{"compound": "WRu2Ge", "space_group": "P4/mmm", "method": "PBEsol", "D(E) averaged from about 0.2 eV below to about 0.2 eV above E_F [states/eV per atom]": 0.671, "mean Fermi speed [10⁵ m/s]": 4.864, "modulus of rigidity (Hill average) [GPa]": 120.9, "E_Hill [GPa]": 318.1, "c11 [GPa]": 500.4, "c12 [GPa]": 137.4}